Relaxed structures from a DFT study of these cases:
- a Si vacancy with added H near the interface of Si3N4 on Si(001)
- a Si vacancy near the interface of Si3N4 on Si(001)

They can include metastable forms and reference structures, such as a clean host or a free molecule. Learned potentials proposed many of the starting structures, and made any amorphous part.

A periodic cell (H19N72Si162, charge -2, net moment 1 μB), relaxed in r2SCAN:
253
Lattice="11.5491 0 0 0 11.5491 0 0.5542 0.4135 28.1478" pbc="T T T"
N 6.84 3.544 0.016
Si 6.544 8.962 0.036
N 11.381 5.043 0.079
N 6.531 10.65 0.104
H 0.108 5.996 0.287
N 4.022 3.95 0.441
N 4.141 0.243 0.556
Si 9.696 0.468 0.792
Si 9.907 4.574 0.981
Si 9.709 8.478 0.955
Si 2.466 3.476 1.137
Si 5.622 3.812 1.207
Si 2.534 11.532 1.229
Si 2.82 7.731 1.337
Si 5.629 11.428 1.403
Si 5.212 7.838 1.549
Si 9.965 2.379 2.218
Si 2.133 5.672 2.359
Si 9.774 6.404 2.379
Si 5.89 5.811 2.515
Si 9.64 10.21 2.478
Si 5.987 1.929 2.572
Si 2.172 9.647 2.579
Si 2.268 1.817 2.699
Si 5.724 9.687 2.923
Si 8.036 2.162 3.725
Si 0.191 6.052 3.713
Si 0.204 2.146 3.79
Si 7.883 6.046 3.781
Si 0.11 9.876 3.773
Si 3.978 5.771 3.905
Si 7.836 9.842 3.953
Si 4.148 1.932 4.059
Si 3.856 9.725 4.228
Si 0.211 4.101 5.123
Si 7.955 4.072 5.133
Si 0.188 0.217 5.203
Si 7.916 0.263 5.231
Si 0.197 7.918 5.161
Si 4.075 3.924 5.325
Si 3.976 7.694 5.349
Si 7.874 7.881 5.258
Si 4.028 0.115 5.498
Si 9.863 4.041 6.533
Si 9.836 0.167 6.61
Si 2.091 4.01 6.59
Si 6.055 4.022 6.593
Si 2.047 7.821 6.646
Si 5.964 7.818 6.64
Si 9.839 7.845 6.571
Si 2.04 0.179 6.703
Si 6.039 0.173 6.696
Si 9.862 2.132 7.933
Si 2.086 2.127 8.008
Si 6.022 2.126 8.007
Si 2.102 5.904 7.997
Si 6.027 5.91 8.018
Si 9.866 5.93 7.954
Si 2.107 9.748 7.998
Si 6.014 9.747 8.001
Si 9.849 9.757 7.964
Si 4.055 2.12 9.325
Si 7.967 2.124 9.339
Si 4.055 5.918 9.337
Si 4.06 9.749 9.335
Si 0.187 2.116 9.376
Si 0.206 5.899 9.376
Si 7.975 5.914 9.368
Si 0.208 9.726 9.377
Si 7.938 9.726 9.365
Si 4.066 0.155 10.635
Si 7.978 0.166 10.641
Si 4.054 4.02 10.734
Si 4.066 7.823 10.736
Si 0.226 11.698 10.668
Si 0.225 4.019 10.782
Si 7.983 4.01 10.773
Si 0.232 7.796 10.773
Si 7.963 7.809 10.775
Si 6.024 0.191 11.929
Si 9.879 11.64 12.037
Si 2.158 11.721 12.012
Si 5.999 4.049 12.066
Si 5.998 7.779 12.103
Si 2.156 4.016 12.155
Si 9.901 3.955 12.191
Si 2.162 7.818 12.157
Si 9.884 7.799 12.176
Si 6.009 2.089 13.325
Si 6.109 9.82 13.252
Si 2.195 2.046 13.448
Si 2.11 9.831 13.397
Si 10.016 1.937 13.456
Si 9.975 9.774 13.481
Si 2.172 5.902 13.611
Si 5.918 5.877 13.587
Si 9.831 5.877 13.583
Si 4.169 9.949 14.494
Si 7.969 1.949 14.572
Si 7.969 9.708 14.692
Si 4.142 2.18 14.773
Si 0.388 1.797 14.931
Si 7.852 5.805 14.938
Si 11.764 5.892 14.953
Si 0.307 9.932 14.961
Si 4.039 5.901 15.141
Si 4.1 8.223 15.975
Si 8.046 11.657 15.983
Si 4.286 11.761 15.981
Si 7.882 3.693 16.094
Si 11.679 3.798 16.061
Si 7.787 7.84 16.151
Si 11.797 7.914 16.184
Si 3.965 3.743 16.592
H 3.105 11.775 16.887
Si 0.644 11.691 16.973
H 9.65 9.771 17.18
Si 9.803 3.112 17.306
Si 9.742 8.276 17.331
Si 2.213 8.738 17.265
Si 9.841 0.628 17.394
Si 5.908 8.523 17.445
Si 6.182 11.665 17.377
Si 6.155 3.198 17.628
Si 1.651 3.227 17.708
N 1.613 10.313 17.969
N 6.101 10.11 18.19
N 1.113 1.601 18.299
N 6.295 1.534 18.45
N 2.78 7.517 18.457
N 5.667 7.374 18.728
H 6.374 6.648 18.788
N 9.776 4.01 18.877
N 6.628 4.332 18.933
N 1.302 4.509 18.933
H 11.587 7.267 18.851
H 6.81 10.037 18.932
Si 4.16 6.876 19.348
N 3.988 5.141 19.402
Si 1.37 7.415 19.45
Si 9.803 11.156 19.529
Si 9.733 8.71 19.645
N 11.007 9.896 19.642
Si 8.2 4.068 19.667
Si 1.148 10.209 19.67
Si 11.299 4.259 19.751
Si 0.606 1.366 19.991
N 8.596 10.046 20.141
Si 6.389 1.691 20.198
Si 5.331 4.319 20.151
Si 2.433 4.949 20.211
N 10.532 0.841 20.418
N 1.712 8.835 20.42
H 9.917 1.632 20.578
N 7.789 2.626 20.627
N 0.428 2.919 20.644
N 5.069 2.717 20.666
N 1.724 6.414 20.742
N 1.553 11.59 20.699
H 3.959 10.263 20.841
N 9.202 7.747 21.009
N 8.357 5.051 21.089
N 4.14 7.215 21.142
H 6.01 8.611 21.13
N 10.93 5.091 21.266
N 5.952 0.572 21.491
Si 2.568 7.804 21.453
N 5.734 5.115 21.64
H 6.483 5.794 21.579
Si 8.25 9.188 21.62
Si 9.559 6.151 21.683
N 3.032 4.425 21.774
N 6.525 9.196 21.789
N 3.927 10.431 21.848
Si 11.21 3.505 22.031
Si 8.251 3.601 21.999
Si 4.843 1.812 22.124
Si 2.58 11.514 22.144
Si 4.242 5.744 22.171
N 3.127 1.606 22.326
Si 5.636 10.591 22.282
N 9.744 2.817 22.396
H 11.525 8.8 22.449
Si 2.465 3.141 22.792
H 10.962 11.617 22.778
N 11.262 7.995 23.008
N 2.367 8.126 23.047
N 0.787 3.066 23.203
N 8.906 9.539 23.235
N 9.273 6.414 23.425
N 7.942 3.816 23.718
N 2.045 10.877 23.747
N 8.187 0.959 23.845
N 5.402 2.052 23.788
Si 9.783 8.092 23.815
N 10.846 11.54 23.791
Si 9.07 2.431 23.907
N 4.185 5.981 23.886
Si 1.075 7.461 23.874
N 6.003 10.852 23.99
N 1.328 5.82 24.063
H 4.389 7.95 24.212
Si 9.188 11.09 24.162
N 3.054 3.557 24.335
Si 2.627 9.291 24.255
Si 6.55 0.904 24.425
H 0.561 5.312 24.493
Si 8.361 5.333 24.478
Si 2.795 5.229 24.716
N 4.257 8.856 24.653
Si 0.762 11.564 24.742
Si 11.958 2.766 24.825
N 7.014 6.316 24.871
Si 4.431 2.817 25.037
Si 5.46 5.665 24.989
N 10.25 2.525 25.07
N 1.375 8.464 25.27
Si 5.517 9.79 25.267
N 1.267 1.506 25.515
N 10.076 8.412 25.536
N 5.206 4.161 25.759
N 8.782 10.851 25.842
N 11.921 4.106 25.888
N 9.089 4.898 26.009
N 11.872 10.734 26.121
N 6.553 1.029 26.172
Si 10.284 3.739 26.246
Si 11.645 9.055 26.23
N 3.901 1.751 26.29
N 6.956 8.853 26.266
Si 8.796 9.238 26.339
Si 6.74 7.091 26.428
N 2.788 5.353 26.461
N 5.16 6.54 26.546
N 4.718 10.598 26.507
Si 2.284 1.731 26.923
Si 7.979 0.403 27.018
Si 5.013 0.654 26.984
Si 4.417 5.078 27.048
H 4.011 10.059 26.989
Si 1.395 4.591 27.145
H 10.247 3.273 27.629
Si 8.563 5.101 27.68
N 7.763 6.597 27.671
Si 11.98 11.09 27.804
N 9.017 1.336 27.89
N 2.041 3.197 27.921
N 8.827 9.014 28.049
N 11.589 9.258 27.998
N 2.023 11.896 27.979
H 7.738 2.992 28.113
H 8.35 7.328 28.063
H 2.987 8.323 28.054

A periodic cell (H19N72Si162, charge -1), relaxed in r2SCAN:
253
Lattice="11.5491 0 0 0 11.5491 0 0.5542 0.4135 28.1478" pbc="T T T"
N 6.85 3.544 0.018
Si 6.551 8.965 0.032
N 11.39 5.049 0.094
N 6.54 10.652 0.11
H 0.095 6.011 0.279
N 4.028 3.953 0.448
N 4.148 0.247 0.564
Si 9.706 0.468 0.791
Si 9.718 8.481 0.949
Si 9.911 4.573 0.978
Si 2.473 3.473 1.138
Si 5.63 3.808 1.204
Si 2.541 11.531 1.228
Si 2.826 7.722 1.332
Si 5.637 11.426 1.404
Si 5.221 7.835 1.545
Si 9.97 2.371 2.217
Si 2.136 5.663 2.356
Si 9.776 6.397 2.38
Si 5.893 5.806 2.512
Si 9.646 10.201 2.482
Si 5.995 1.922 2.571
Si 2.18 9.637 2.575
Si 2.275 1.811 2.7
Si 5.728 9.681 2.924
Si 8.043 2.147 3.727
Si 0.195 6.043 3.71
Si 0.211 2.134 3.789
Si 7.886 6.034 3.781
Si 0.117 9.864 3.771
Si 3.983 5.755 3.902
Si 7.84 9.828 3.954
Si 4.156 1.914 4.058
Si 3.86 9.711 4.227
Si 0.209 4.088 5.119
Si 7.954 4.057 5.128
Si 0.192 0.203 5.198
Si 7.917 0.247 5.23
Si 0.196 7.905 5.156
Si 4.076 3.906 5.316
Si 3.981 7.677 5.341
Si 7.875 7.864 5.256
Si 4.031 0.099 5.498
Si 9.86 4.025 6.527
Si 9.839 0.148 6.605
Si 2.092 3.997 6.579
Si 6.053 3.994 6.583
Si 2.052 7.809 6.637
Si 5.966 7.795 6.636
Si 9.84 7.827 6.567
Si 6.041 0.149 6.694
Si 2.042 0.168 6.699
Si 9.855 2.113 7.927
Si 2.079 2.113 8.003
Si 6.017 2.101 8
Si 2.098 5.888 7.989
Si 6.024 5.879 8.005
Si 9.863 5.909 7.951
Si 2.108 9.731 7.993
Si 6.014 9.722 7.999
Si 9.847 9.736 7.963
Si 4.05 2.097 9.318
Si 7.959 2.094 9.33
Si 4.055 5.89 9.325
Si 4.062 9.727 9.33
Si 11.729 2.098 9.369
Si 0.205 5.874 9.37
Si 7.967 5.879 9.355
Si 0.208 9.702 9.37
Si 7.937 9.7 9.363
Si 4.064 11.679 10.63
Si 7.962 11.691 10.636
Si 4.054 3.994 10.726
Si 4.073 7.791 10.72
Si 0.222 11.673 10.654
Si 0.222 3.993 10.779
Si 7.971 3.976 10.763
Si 0.23 7.77 10.765
Si 7.946 7.771 10.755
Si 6.015 0.175 11.938
Si 9.871 11.618 12.018
Si 2.15 11.689 12
Si 2.16 3.974 12.146
Si 5.995 4.014 12.068
Si 9.863 7.738 12.146
Si 2.173 7.772 12.137
Si 5.995 7.768 12.103
Si 9.889 3.916 12.176
Si 5.976 2.064 13.35
Si 6.061 9.808 13.268
Si 2.218 2.005 13.443
Si 9.884 9.719 13.417
Si 2.158 9.781 13.367
Si 10.007 1.905 13.453
Si 9.823 5.826 13.572
Si 2.189 5.857 13.596
Si 5.938 5.855 13.567
Si 7.96 1.919 14.568
Si 4.157 10.033 14.561
Si 7.928 9.7 14.701
Si 4.128 2.079 14.836
Si 11.804 9.655 14.789
Si 0.406 1.681 14.898
Si 7.859 5.778 14.945
Si 11.769 5.759 14.918
Si 4.072 5.895 15.105
Si 4.121 8.212 15.929
Si 7.976 11.648 16.006
Si 7.902 3.655 16.097
Si 11.735 3.68 16.082
Si 7.785 7.823 16.153
Si 11.794 7.751 16.182
Si 3.994 11.742 16.181
Si 4.006 3.785 16.543
Si 0.487 11.21 16.568
H 9.738 9.718 17.117
Si 2.228 8.64 17.217
Si 9.835 3.078 17.318
Si 9.749 8.228 17.336
Si 9.864 0.562 17.36
Si 5.898 8.516 17.439
Si 6.048 11.666 17.365
Si 6.156 3.194 17.632
Si 1.796 3.458 17.738
N 1.512 10.219 17.857
H 2.171 1.166 18.173
N 6.075 10.1 18.18
N 6.269 1.536 18.45
N 2.782 7.487 18.45
N 1.583 1.895 18.575
H 6.359 6.606 18.731
N 5.671 7.354 18.71
N 9.783 4.01 18.874
N 6.62 4.34 18.929
N 1.276 4.675 18.939
H 11.597 7.336 18.88
H 6.808 10.054 18.9
Si 4.17 6.875 19.348
N 3.972 5.148 19.427
Si 1.388 7.437 19.469
Si 9.857 11.194 19.534
Si 9.736 8.748 19.648
Si 1.155 10.225 19.623
Si 8.197 4.079 19.659
N 11.024 9.916 19.673
Si 11.295 4.334 19.756
Si 0.736 1.465 20.059
Si 6.385 1.702 20.197
Si 5.326 4.33 20.16
N 8.626 10.109 20.157
N 10.63 0.934 20.321
Si 2.416 5.005 20.258
H 10.005 1.723 20.45
N 1.786 8.886 20.378
N 7.792 2.636 20.618
N 5.072 2.732 20.678
N 0.457 3.022 20.665
N 1.597 11.599 20.673
N 1.728 6.476 20.795
H 3.978 10.282 20.846
N 9.19 7.785 21.004
N 8.351 5.071 21.076
N 4.162 7.239 21.141
H 6.025 8.63 21.132
N 10.914 5.155 21.271
N 5.955 0.59 21.499
Si 2.604 7.865 21.454
N 5.738 5.131 21.646
H 6.482 5.813 21.573
Si 8.26 9.229 21.622
Si 9.535 6.188 21.677
N 3.03 4.457 21.798
N 6.54 9.222 21.785
N 3.942 10.439 21.855
Si 8.251 3.62 21.989
Si 11.206 3.572 22.046
Si 4.845 1.829 22.132
Si 2.6 11.523 22.146
Si 4.251 5.77 22.18
N 3.123 1.626 22.327
Si 5.649 10.609 22.288
N 9.751 2.843 22.386
H 11.527 8.833 22.456
Si 2.466 3.164 22.803
H 10.973 11.632 22.783
N 11.267 8.021 23.006
N 2.376 8.164 23.047
N 0.785 3.098 23.208
N 8.914 9.566 23.24
N 9.261 6.444 23.42
N 7.946 3.838 23.711
N 2.052 10.899 23.749
N 8.194 0.98 23.85
N 5.402 2.064 23.797
Si 9.787 8.115 23.813
N 10.853 11.561 23.795
Si 9.076 2.454 23.899
N 4.189 6.003 23.896
Si 1.084 7.485 23.864
N 6.014 10.867 23.997
N 1.334 5.846 24.071
H 4.391 7.966 24.223
Si 9.193 11.111 24.167
N 3.055 3.573 24.347
Si 2.635 9.314 24.265
Si 6.557 0.921 24.431
H 0.565 5.345 24.507
Si 8.361 5.354 24.474
Si 2.798 5.248 24.724
N 4.263 8.873 24.664
Si 0.769 11.582 24.744
Si 11.962 2.785 24.828
N 7.015 6.332 24.879
Si 4.433 2.833 25.045
Si 5.463 5.681 24.998
N 10.253 2.546 25.066
N 1.383 8.482 25.269
Si 5.525 9.805 25.272
N 1.269 1.523 25.52
N 10.083 8.426 25.536
N 5.211 4.175 25.767
N 8.789 10.865 25.848
N 11.925 4.123 25.895
N 9.092 4.917 26.007
N 11.877 10.747 26.121
N 6.559 1.042 26.181
Si 10.285 3.757 26.242
Si 11.651 9.067 26.226
N 3.904 1.765 26.3
N 6.965 8.864 26.276
Si 8.805 9.25 26.34
Si 6.745 7.101 26.437
N 2.792 5.364 26.472
N 4.727 10.611 26.515
N 5.165 6.552 26.56
Si 2.286 1.742 26.927
Si 7.984 0.412 27.023
Si 5.019 0.668 26.988
H 4.01 10.074 26.985
Si 4.422 5.089 27.055
Si 1.4 4.601 27.152
H 10.236 3.28 27.622
Si 8.566 5.107 27.677
N 7.765 6.603 27.685
Si 11.987 11.095 27.803
N 9.019 1.34 27.904
N 2.041 3.205 27.93
H 2.992 8.309 28.049
N 11.598 9.266 27.997
N 2.027 11.902 27.983
H 7.752 2.992 28.114
H 8.361 7.332 28.066
N 8.836 9.018 28.051

A periodic cell (H19N72Si162, charge -1), relaxed in r2SCAN:
253
Lattice="11.5491 0 0 0 11.5491 0 0.5542 0.4135 28.1478" pbc="T T T"
N 6.848 3.536 0.022
Si 6.547 8.957 0.029
N 11.389 5.038 0.088
N 6.538 10.645 0.109
H 0.094 6.002 0.267
N 4.026 3.949 0.445
N 4.147 0.241 0.562
Si 9.704 0.463 0.788
Si 9.912 4.567 0.978
Si 9.713 8.474 0.95
Si 2.472 3.469 1.134
Si 5.627 3.806 1.205
Si 2.54 11.528 1.229
Si 2.824 7.725 1.339
Si 5.636 11.423 1.401
Si 5.219 7.836 1.55
Si 9.968 2.369 2.217
Si 2.135 5.664 2.358
Si 9.776 6.395 2.379
Si 5.892 5.808 2.514
Si 9.643 10.201 2.48
Si 5.992 1.923 2.572
Si 2.18 9.642 2.582
Si 2.275 1.812 2.701
Si 5.728 9.685 2.926
Si 8.04 2.156 3.729
Si 0.195 6.052 3.711
Si 0.21 2.143 3.79
Si 7.885 6.043 3.783
Si 0.115 9.874 3.773
Si 3.983 5.765 3.905
Si 7.839 9.839 3.958
Si 4.156 1.925 4.062
Si 3.862 9.723 4.233
Si 0.209 4.099 5.12
Si 7.953 4.069 5.132
Si 0.189 0.215 5.201
Si 7.916 0.26 5.235
Si 0.195 7.917 5.158
Si 4.078 3.92 5.323
Si 3.982 7.69 5.346
Si 7.875 7.876 5.26
Si 4.031 0.113 5.504
Si 9.861 4.043 6.53
Si 9.838 0.167 6.611
Si 2.092 4.016 6.583
Si 6.055 4.018 6.593
Si 2.051 7.828 6.639
Si 5.968 7.815 6.643
Si 9.84 7.845 6.572
Si 2.041 0.187 6.702
Si 6.041 0.171 6.702
Si 9.856 2.134 7.933
Si 2.077 2.134 8.007
Si 6.02 2.126 8.009
Si 2.098 5.91 7.992
Si 6.028 5.905 8.02
Si 9.865 5.928 7.955
Si 6.015 9.744 8.006
Si 2.105 9.752 7.997
Si 9.849 9.755 7.969
Si 4.049 2.129 9.322
Si 7.963 2.123 9.342
Si 4.052 5.925 9.333
Si 4.059 9.755 9.334
Si 11.73 2.124 9.375
Si 0.207 5.903 9.375
Si 7.977 5.911 9.372
Si 0.209 9.729 9.378
Si 7.938 9.725 9.369
Si 4.059 0.163 10.63
Si 7.974 0.167 10.642
Si 4.047 4.029 10.73
Si 4.062 7.828 10.733
Si 0.222 11.704 10.664
Si 0.221 4.024 10.783
Si 7.982 4.008 10.779
Si 0.23 7.798 10.774
Si 7.963 7.807 10.775
Si 6.018 0.198 11.926
Si 2.152 0.179 12.008
Si 9.877 11.642 12.037
Si 5.992 4.056 12.065
Si 5.995 7.785 12.101
Si 2.153 4.023 12.155
Si 9.902 3.957 12.199
Si 2.161 7.823 12.158
Si 9.882 7.801 12.176
Si 6.102 9.826 13.249
Si 6.003 2.095 13.322
Si 2.192 2.05 13.446
Si 2.103 9.838 13.394
Si 10.015 1.935 13.462
Si 9.971 9.777 13.478
Si 2.169 5.906 13.614
Si 5.913 5.884 13.586
Si 9.827 5.882 13.587
Si 4.162 9.955 14.489
Si 7.965 1.956 14.57
Si 7.965 9.714 14.687
Si 4.14 2.185 14.772
Si 0.391 1.801 14.936
Si 7.847 5.811 14.937
Si 11.761 5.898 14.953
Si 0.301 9.939 14.958
Si 4.036 5.905 15.141
Si 4.095 8.23 15.973
Si 8.04 11.663 15.979
Si 4.281 11.765 15.979
Si 7.879 3.698 16.093
Si 11.677 3.803 16.061
Si 7.784 7.847 16.148
Si 11.793 7.922 16.181
Si 3.963 3.745 16.595
H 3.095 11.779 16.877
Si 0.64 11.701 16.985
H 9.652 9.775 17.166
Si 9.801 3.118 17.306
Si 9.739 8.28 17.329
Si 2.209 8.742 17.265
Si 9.835 0.632 17.394
Si 5.904 8.527 17.443
Si 6.178 11.67 17.378
Si 6.154 3.201 17.632
Si 1.65 3.231 17.708
N 1.608 10.319 17.965
N 6.099 10.114 18.185
N 1.11 1.6 18.293
N 6.293 1.537 18.449
N 2.775 7.517 18.451
N 5.66 7.375 18.718
H 6.373 6.654 18.786
H 11.585 7.262 18.844
N 9.775 4.012 18.875
N 6.628 4.334 18.932
N 1.302 4.508 18.932
H 6.805 10.04 18.931
Si 4.157 6.876 19.344
N 3.987 5.14 19.399
Si 1.366 7.413 19.448
Si 9.797 11.158 19.53
Si 9.729 8.713 19.646
N 11.002 9.899 19.634
Si 8.2 4.069 19.668
Si 1.144 10.211 19.67
Si 11.298 4.259 19.752
Si 0.604 1.366 19.991
N 8.592 10.046 20.143
Si 6.39 1.692 20.2
Si 5.331 4.321 20.152
Si 2.433 4.948 20.211
N 10.529 0.844 20.414
N 1.707 8.834 20.415
H 9.915 1.635 20.578
N 7.79 2.626 20.625
N 0.429 2.919 20.643
N 5.071 2.719 20.666
N 1.723 6.413 20.739
N 1.552 11.591 20.697
H 3.96 10.263 20.84
N 9.202 7.748 21.008
N 8.358 5.051 21.09
N 4.139 7.217 21.138
H 6.006 8.607 21.138
N 10.931 5.09 21.266
Si 2.566 7.805 21.45
N 5.953 0.572 21.492
N 5.734 5.118 21.639
H 6.483 5.797 21.577
Si 8.247 9.187 21.623
Si 9.56 6.15 21.683
N 3.032 4.427 21.775
N 6.524 9.194 21.792
N 3.927 10.431 21.847
Si 11.211 3.504 22.032
Si 8.253 3.6 22
Si 4.843 1.812 22.125
Si 2.581 11.515 22.143
Si 4.242 5.747 22.171
N 3.128 1.606 22.325
Si 5.635 10.59 22.282
N 9.745 2.814 22.396
H 11.527 8.8 22.45
Si 2.467 3.141 22.792
H 10.963 11.615 22.78
N 11.264 7.994 23.007
N 2.368 8.125 23.044
N 0.788 3.065 23.203
N 8.906 9.537 23.238
N 9.274 6.413 23.425
N 7.944 3.815 23.719
N 2.046 10.877 23.747
N 8.189 0.957 23.849
N 5.403 2.05 23.79
Si 9.785 8.09 23.814
N 10.847 11.538 23.793
Si 9.072 2.429 23.908
N 4.187 5.981 23.887
Si 1.076 7.459 23.871
N 6.003 10.851 23.992
N 1.331 5.819 24.064
H 4.388 7.947 24.218
Si 9.189 11.088 24.163
N 3.055 3.555 24.337
Si 2.628 9.29 24.252
Si 6.551 0.903 24.426
H 0.562 5.31 24.487
Si 8.364 5.332 24.478
Si 2.796 5.228 24.717
N 4.256 8.855 24.657
Si 0.764 11.562 24.741
Si 11.96 2.764 24.825
N 7.017 6.314 24.875
Si 4.432 2.817 25.037
Si 5.463 5.664 24.99
N 10.252 2.523 25.071
N 1.378 8.462 25.268
Si 5.515 9.79 25.267
N 1.268 1.503 25.519
N 10.08 8.409 25.537
N 5.209 4.159 25.762
N 8.787 10.848 25.846
N 11.925 4.103 25.891
N 9.092 4.897 26.011
N 11.876 10.73 26.122
N 6.556 1.026 26.176
Si 10.287 3.737 26.245
Si 11.648 9.051 26.227
N 3.903 1.75 26.295
N 6.961 8.85 26.274
Si 8.802 9.234 26.34
Si 6.743 7.086 26.431
N 2.79 5.349 26.464
N 4.723 10.595 26.515
N 5.163 6.538 26.55
Si 2.285 1.728 26.924
Si 7.982 0.399 27.018
Si 5.016 0.653 26.985
Si 4.42 5.076 27.048
H 4.003 10.061 26.982
Si 1.399 4.588 27.146
H 10.245 3.272 27.629
Si 8.566 5.096 27.678
N 7.762 6.591 27.681
Si 11.986 11.084 27.802
N 9.017 1.331 27.898
N 2.042 3.194 27.928
N 11.594 9.255 28
N 2.026 11.892 27.985
H 7.746 2.983 28.117
H 8.354 7.322 28.065
H 2.99 8.315 28.057
N 8.832 9.007 28.052
